First-principles data

When the gas-phase dissociative electron attachment e⁻ + SiH2(NHtBu) → SiH2⁻ + NHtBu is calculated with PBE0-D3(BJ)//ωB97X-D3(BJ) (remark: not checked against measurements), the thermodynamic energy threshold E<sub>thr</sub> at 0 K is 2.10 eV.